DFT-r2SCAN run on diffusion of the pair of substitutional Al and a vacancy on Ti sites along the Σ5 (310)[001] symmetric tilt grain boundary in rock-salt TiN (remark: not checked against measurements) finished: segregation energy from the same defect in bulk TiN (negative if bound) = -0.21 eV